Simulation summary

formula  symmetry  case  method  remark  result
beta-Ga<sub>2</sub>O<sub>3</sub>  -  defect pair of a vacant gallium site and a substitutional germanium impurity at the gallium site  PBE0  v_Ga can rearrange into a lower defect  complex binding energy (isolated defects minus complex) for Ge<sub>Ga</sub><sup>1+</sup> + Va<sub>Ga</sub><sup>1-</sup> -> (Ge<sub>Ga</sub>–Va<sub>Ga</sub>)<sup>0</sup> 0.73 eV; complex binding energy (isolated defects minus complex) for Ge<sub>Ga</sub><sup>1+</sup> + Va<sub>Ga</sub><sup>3-</sup> -> (Ge<sub>Ga</sub>–Va<sub>Ga</sub>)<sup>2-</sup> 1.76 eV
N<sub>3</sub>WY  C2/c  vacant nitrogen site, site 8f at 0.13 0.24 0.15  DD-RSH-CAM  further charges may be stable  (2+/1+) defect level above the top of the valence band 1.11 eV; (2+/1+) defect level below the bottom of the conduction band 2.64 eV; (1+/0) defect level above the top of the valence band 2.77 eV; (1+/0) defect level below the bottom of the conduction band 0.98 eV
BrHORb<sub>2</sub>  P2<sub>1</sub>/m  vacant oxygen site  HSE06  further charges may be stable  (2+/0) defect level above the top of the valence band 1.76 eV; (2+/0) defect level below the bottom of the conduction band 3.29 eV
SrPdP  P63/mmc  (10-10) surface, ending in P (out of PdP) over Pd (out of PdP) and 2 Sr  r²SCAN  -  workfunction 4.8 eV
cubic diamond (C)  -  sodium at an interstitial site, in the growth that favours it most  r2SCAN with HSE06 band edges  further charges may be stable  E<sub>form</sub> (E<sub>F</sub> at midgap) 17.55 eV
Ag<sub>2</sub>Al<sub>2</sub>S<sub>3</sub>Se  C2  sulfur-on-aluminum antisite  r2SCAN with HSE06 band edges  -  (1+/0) defect level above the top of the valence band 0.70 eV; (1+/0) defect level below the bottom of the conduction band 2.21 eV; (0/1-) defect level above the top of the valence band 1.25 eV; (0/1-) defect level below the bottom of the conduction band 1.66 eV; (1-/2-) defect level above the top of the valence band 2.25 eV; (1-/2-) defect level below the bottom of the conduction band 0.66 eV
ilmenite-type ZnGeO3  R-3  -  r²SCAN  -  enthalpy of formation -1.8 eV per atom
ZnAlON  Pmc21  Al vacancy, in equilibrium with the phases into which the crystal would decompose  r2SCAN with HSE06 band edges  further charges may be stable  E<sub>form</sub> (E<sub>F</sub> at midgap) 5.14 eV
Se<sub>2</sub>Si  P2<sub>1</sub>/c  self-trapped hole polaron  r2SCAN+rVV10  no self-trapped carrier was found  polaron stabilization energy 0.00 eV
AlH<sub>8</sub>LiN<sub>4</sub>  P2<sub>1</sub>/c  vacant nitrogen site, site 4e at 0.21 0.54 0.23, in equilibrium with the phases into which the crystal would decompose  r2SCAN+rVV10 with HSE06 band edges  further charges may be stable  formation energy at the VBM for charge state +1 -0.68 eV
FSbSe  P3m1  -  r2SCAN+rVV10  -  layer height h from lowest to highest nucleus 2.49 Å; lattice strain on going from bulk to free-standing monolayer -1.7 %; basal spacing of the crystal 4.70 Å; d<sub>min</sub> (interlayer, atom to atom) 3.29 Å
Ba<sub>2</sub>HfO<sub>6</sub>Sn  Fm-3m  (311) slab, terminated by a half-occupied layer of Sn over BaO<sub>3</sub>, from the bulk band edges  r²SCAN  -  VBM depth below vacuum 5.8 eV
3C-GaP  -  defect pair of a substitutional zinc impurity at the gallium site and a substitutional oxygen impurity at the phosphorus site  HSE06  -  metastable (0/1-) defect level above the top of the valence band 2.02 eV; metastable (0/1-) defect level below the bottom of the conduction band 0.21 eV; metastable (1-/2-) defect level above the top of the valence band 1.91 eV; metastable (1-/2-) defect level below the bottom of the conduction band 0.32 eV
Rb2PtC2  P-3m1  (21-30) surface, ending in Rb over PtC2, from the bulk band edges  r²SCAN  -  EA 1.4 eV
CuLa<sub>3</sub>Se<sub>7</sub>Si  P6<sub>3</sub>  vacant selenium site, site 6c at 0.11 0.58 0.73  r2SCAN+rVV10 with HSE06 band edges  further charges may be stable  zero-phonon transition energy for electron capture by the q = +2 defect 1.28 eV; Franck–Condon shift for electron capture at charge +2 0.93 eV; mean phonon energy E<sub>ph</sub> for capture of an electron by the +2 charge state 8 meV; lower bound on the Huang–Rhys factor S for electron capture in charge state +2 122.4; classical activation energy for non-radiative electron capture by a centre of charge +2 0.03 eV
SZr  P4/nmm  (111) slab, terminated by S over Zr  r²SCAN  -  isotropic part of the surface stress tensor (positive for tension) 1.5 N/m
chalcopyrite AgGaSe<sub>2</sub>  I-42d  substitutional silicon impurity at the gallium site  DD-RSH-CAM  -  (1+/0) defect level above the top of the valence band 1.88 eV; (1+/0) defect level below the bottom of the conduction band 0.01 eV
Ca5CuO6  C2/m  (131) surface, ending in Ca5CuO6 over Ca5CuO6, from the bulk band edges  HSE06  -  EA 1.8 eV
AlGaO<sub>3</sub>  Pna2<sub>1</sub>  (010) slab, terminated by 2 O over Ga  r²SCAN  -  energy of occupied surface states above the valence band maximum 0.88 eV; E<sub>CBM</sub> − E<sub>SS</sub> (lowest unoccupied surface state) 0.28 eV; isotropic part of the surface stress tensor (positive for tension) 1.8 N/m
Ba<sub>3</sub>O<sub>9</sub>TiZr<sub>2</sub>  P-3m1  (01-11) slab, terminated by Zr<sub>2</sub>TiO<sub>6</sub> over Ba<sub>3</sub>O<sub>3</sub>, from the bulk band edges  r²SCAN  -  VBM depth below vacuum 6.1 eV
Ti3Sn  Cmcm  -  r²SCAN  -  volume per atom 18 Å3/atom
CuAu-I AlAs<sub>2</sub>Ga  -  neutral vacant aluminum site, Al-rich  r²SCAN  -  ΔE<sub>f</sub> without atomic relaxation 4.49 eV
BaO<sub>12</sub>Sn<sub>4</sub>Zn<sub>3</sub>  Im-3  excess electron self-trapped as a small polaron  r²SCAN  no self-trapped carrier was found  polaron stabilization energy 0.00 eV
Br<sub>3</sub>I<sub>4</sub>SeTa<sub>3</sub>  P3m1  -  r2SCAN+rVV10  -  exfoliation energy 17.2 meV/Å^2; exfoliation energy 75 meV/atom; vacuum potential jump across the isolated layer 0.62 eV; layer height h from lowest to highest nucleus 3.59 Å
InO<sub>3</sub>Si  P-31m  substitutional carbon impurity at the oxygen site  r2SCAN with HSE06 band edges  -  zero-phonon transition energy for electron capture by the q = 0 defect 2.26 eV; Franck–Condon shift for electron capture at charge 0 0.95 eV; mean phonon energy E<sub>ph</sub> for capture of an electron by the 0 charge state 70 meV; lower bound on the Huang–Rhys factor S for electron capture in charge state 0 13.7; classical activation energy for non-radiative electron capture by a centre of charge 0 0.45 eV; luminescence band maximum for radiative capture of an electron by the defect with charge 0 1.31 eV
moskvinite KNa<sub>2</sub>O<sub>15</sub>Si<sub>6</sub>Y  -  vacant potassium site, in the growth that favours it most  r2SCAN with HSE06 band edges  further charges may be stable  formation energy at the VBM for charge state 0 1.70 eV; formation energy at the VBM for charge state -1 3.52 eV
Mg<sub>2</sub>SSe<sub>2</sub>Zn  Cmc2<sub>1</sub>  substitutional lithium impurity at the zinc site  r2SCAN with HSE06 band edges  further charges may be stable  full width at half maximum of the emission band at 300 K for electron capture at charge 0 0.47 eV
GeTe<sub>6</sub>Ti  C2/m  (40-1) slab, terminated by Te over a half-occupied layer of Te, Te, a half-occupied layer of Te and Te  r2SCAN+rVV10  -  outward relaxation of surface Te atoms relative to the slab center -0.01 Å
HfRu<sub>4</sub>Zr<sub>3</sub>  R-3m  (10-11) slab, terminated by a half-occupied layer of Hf over Ru  r²SCAN  -  outward relaxation of surface Hf atoms relative to the slab center -0.23 Å
Cu<sub>2</sub>LaSr  R3m  -  r2SCAN+rVV10  -  lattice strain on going from bulk to free-standing monolayer 0.0 %; basal spacing of the crystal 7.43 Å; d<sub>min</sub> (interlayer, atom to atom) 4.32 Å
θ-Al2O3  C2/m  N on O's site next to a vacancy of Al  r²SCAN  N_O–v_Al(-3) may not be converged; N_O–v_Al can rearrange into a lower defect  (2-/3-) defect level above the top of the valence band 2.64 eV
α-quartz O<sub>2</sub>Si  -  aluminum diffusing interstitially, 3+ charge state  CCSD(T) embedded in RPA+  this method missed its lab check  migration energy along the [0 0 1] direction 0.18 eV